With LAK on r²SCAN geometries, we obtain for B-doped GaN (P63mc, 6.25% of Ga sites substituted, 2.7×10²¹ cm⁻³) (periodic array of neutral dopants, at the undoped r2SCAN lattice, no spin-orbit coupling) (remark: not checked against measurements) a band velocity relative to the undoped band's (corrected for the array's band folding, conduction band, at the level that one electron per dopant would reach) of 0.88, a spectral weight kept by the unfolded band (conduction band, at the level that one electron per dopant would reach) of 76 %, a share of the band on B (conduction band, at the level that one electron per dopant would reach) of 5.2 % and a share of the band on the replaced atom before doping (conduction band, at the level that one electron per dopant would reach) of 2.3 %.